Compound & Symmetry & Case & Method & Remark & Result \\
\hline
α-quartz silica & - & boron interstitial, spin state with total moment 1 μB for defect charge +2 and 0 μB for defect charge +1, metastable form of the defect at charge +1 & DD-r2SCAN & one charge is never the lowest (negative U) & mass-weighted displacement ΔQ between the charge states (+2/+1) 6.88 amu^½ Å; largest displacement of an atom between the charge states (+2/+1) 0.74 Å \\
calcium fluoride & Fm3̄m & vacancy on the fluorine sublattice, N↑ − N↓ equivalent to 0 μB at q = +1 and 1 μB at q = 0 & DD-r2SCAN & - & mass-weighted displacement ΔQ between the charge states (+1/0) 3.57 amu^½ Å; largest displacement of an atom between the charge states (+1/0) 0.24 Å \\
HZO & Pc & substitutional silver impurity at the hafnium site, N↑ − N↓ equivalent to 0 μB at q = -1 and 1 μB at q = -2 & HSE06 hybrid DFT & - & mass-weighted displacement ΔQ between the charge states (-1/-2) 1.97 amu^½ Å; largest displacement of an atom between the charge states (-1/-2) 0.15 Å \\
carbon & Fd3̄m & selenium on a lattice site, N↑ − N↓ equivalent to 0 μB at q = +2 and 1 μB at q = +1 & HSE06 hybrid DFT & - & mass-weighted displacement ΔQ between the charge states (+2/+1) 1.56 amu^½ Å; largest displacement of an atom between the charge states (+2/+1) 0.15 Å \\
wurtzite AlN & P63mc & Ag on Al's site, net spin 2 μB at charge 0 and 1 μB at charge -1 & HSE06 hybrid DFT & - & mass-weighted displacement ΔQ between the charge states (0/-1) 1.01 amu^½ Å; largest displacement of an atom between the charge states (0/-1) 0.07 Å \\
A-lanthanum oxide & - & substitutional germanium impurity at the lanthanum site, spin state with total moment 1 μB for defect charge 0 and 0 μB for defect charge -1, metastable form of the defect at charge 0 & DD-r2SCAN & one charge is never the lowest (negative U) & mass-weighted displacement ΔQ between the charge states (0/-1) 2.89 amu^½ Å; largest displacement of an atom between the charge states (0/-1) 0.29 Å \\
4H-silicon carbide & P6₃mc & magnesium-magnesium pair (Mg(Si)–Mg(Si)), hexagonal and quasi-cubic Si sites, net spin 2 μB at charge 0 and 3 μB at charge -1, metastable configuration at charge 0 & DD-r2SCAN & may be a broken-symmetry spin state; the spin is unsure & mass-weighted displacement ΔQ between the charge states (0/-1) 0.77 amu^½ Å; largest displacement of an atom between the charge states (0/-1) 0.07 Å \\
tetragonal strontium titanate & I4/mcm & vacancy on the titanium sublattice, N↑ − N↓ equivalent to 1 μB at q = -3 and 0 μB at q = -4 & HSE06 hybrid DFT & one charge is never the lowest (negative U); depends on the cell's size; may include a distortion of the host itself & mass-weighted displacement ΔQ between the charge states (-3/-4) 3.47 amu^½ Å; largest displacement of an atom between the charge states (-3/-4) 0.31 Å \\
sphalerite-type cadmium telluride & - & substitutional germanium impurity at the cadmium site, N↑ − N↓ equivalent to 0 μB at q = +2 and 1 μB at q = +1 & r2SCAN meta-GGA & - & mass-weighted displacement ΔQ between the charge states (+2/+1) 3.91 amu^½ Å; largest displacement of an atom between the charge states (+2/+1) 0.13 Å \\
rutile germanium dioxide & P4₂/mnm & substitutional nickel impurity at the germanium site, N↑ − N↓ equivalent to 1 μB at q = -1 and 2 μB at q = -2 & DD-r2SCAN & - & mass-weighted displacement ΔQ between the charge states (-1/-2) 1.20 amu^½ Å; largest displacement of an atom between the charge states (-1/-2) 0.11 Å \\
gallium on the silicon site near the interface of Si₃N₄ on polar-face Al₀.₂₅Ga₀.₇₅N & - & 2.8 Å into the amorphous Si3N4 from interface 2, the N face, (000-1), of Al0.25Ga0.75N against Si3N4, at a site bonded to 4 N & HSE06 hybrid DFT & one site in one model; one charge is only metastable; the glass itself may hold the carrier; not converged with the cell's size; this method missed its lab check; includes rebonding & mass-weighted displacement ΔQ between the charge states (-1/-3) 8.2 amu^½ Å \\
zinc-blende SiGe & F-43m & P on Ge's site next to a vacancy of Si, an ordered alloy, net spin 2 μB at charge -1 and 1 μB at charge -2 & DD-r2SCAN & the spin is unsure & mass-weighted displacement ΔQ between the charge states (-1/-2) 2.57 amu^½ Å; largest displacement of an atom between the charge states (-1/-2) 0.14 Å \\
β-silicon nitride & - & magnesium-titanium pair (Mg(Si)–Ti(Si)), N↑ − N↓ equivalent to 1 μB at q = +1 and 0 μB at q = 0 & DD-r2SCAN & - & mass-weighted displacement ΔQ between the charge states (+1/0) 1.18 amu^½ Å; largest displacement of an atom between the charge states (+1/0) 0.12 Å \\
rhombohedral perovskite lanthanum aluminate & - & substitutional nitrogen impurity at the oxygen site, N↑ − N↓ equivalent to 2 μB at q = +1 and 1 μB at q = 0 & HSE06 hybrid DFT & one charge is never the lowest (negative U); the spin is unsure & mass-weighted displacement ΔQ between the charge states (+1/0) 2.59 amu^½ Å; largest displacement of an atom between the charge states (+1/0) 0.12 Å \\
zinc-blende indium phosphide & F4̄3m & substitutional osmium impurity at the indium site, N↑ − N↓ equivalent to 0 μB at q = +1 and 1 μB at q = 0 & HSE06 hybrid DFT & - & mass-weighted displacement ΔQ between the charge states (+1/0) 2.44 amu^½ Å; largest displacement of an atom between the charge states (+1/0) 0.12 Å \\
anatase TiO2 & I41/amd & vanadium (V, which isn't a vacancy) on Ti's site, net spin 1 μB at charge 0 and 2 μB at charge -1 & r2SCAN meta-GGA & - & mass-weighted displacement ΔQ between the charge states (0/-1) 1.33 amu^½ Å; largest displacement of an atom between the charge states (0/-1) 0.09 Å \\